DFT results

monoclinic As₂Se₃, B on the As site (BAs), 4e Wyckoff site, 3 Se neighbours, mean distance 2.42 Å by r2SCAN+rVV10 -> r_min(B–Se), charge state q = 0 1.96 Å, magnitude of the B displacement from its lattice site for defect charge 0 0.98 Å
2H-WSe₂ (space group P6₃/mmc, #194), B on the W site (BW) by DD-RSH-CAM -> r_min(B–Se), charge state q = 0 2.03 Å, magnitude of the B displacement from its lattice site for defect charge 0 0.90 Å, r_min(B–Se), charge state q = -1 2.04 Å, magnitude of the B displacement from its lattice site for defect charge -1 0.87 Å, r_min(B–Se), charge state q = -2 2.02 Å, magnitude of the B displacement from its lattice site for defect charge -2 0.84 Å